Simulation summary

| formula | space group | method | lowest optical phonon at the zone centre (negative if imaginary) [cm⁻¹] |
|---|---|---|---|
| Sc$_{2}$FeC$_{2}$ | C2/m, No. 12 | PBEsol | 147.7 |
| VSnO$_{2}$ | R$\bar{3}$m, No. 166 | PBEsol | 55.37 |
| CoGaGe | F$\bar{4}$3m, No. 216 | PBEsol | 184.8 |
| Ti$_{5}$Ru$_{4}$Pd | P4/mmm, No. 123 | PET-OMat-S (machine-learned potential) | 61.61 |